Simulation summary

Formula; Space group; Functional; Remark; Heat of formation [eV per atom]; measured
ordered Ga0.5Al0.5Sb; No. 156; GGA-PBEsol; -; -0.11; -
V2ZrN3; No. 139; r²SCAN; -; -1.33; -
HfSSe; No. 156; SevenNet-l3i5 (machine-learned potential); doubtful: it includes the strain energy of another functional's geometry; -1.44; -
niobium(IV) oxide (NbO2); No. 141; SevenNet-l3i5 (machine-learned potential); -; -2.40; NbO2 (tetragonal, I41/a): formation enthalpy = -807 kJ/mol (298 K)
In2Pd3LiMg2; No. 115; r2SCAN+rVV10; doubtful: it includes the strain energy of another functional's geometry; -0.61; -
ordered Hf0.75Ti0.25O2; No. 47; GGA-PBEsol; -; -3.42; -
In2B3N3P2; Cm; r²SCAN; -; -0.15; -
SnCdW6Se6; No. 174; DFT-LDA; doubtful: it includes the strain energy of another functional's geometry; -0.12; -
NiIrFe2; No. 123; r²SCAN; doubtful: it includes the strain energy of another functional's geometry; -0.07; -
In2AlN2Sb; Imm2; GGA-PBE; -; 0.02; -
In7Sb; No. 187; GGA-PBEsol; -; 0.02; -
ordered Hf0.2Zr0.8Se2; No. 166; MACE-MPA-0 (machine-learned potential); -; -1.04; -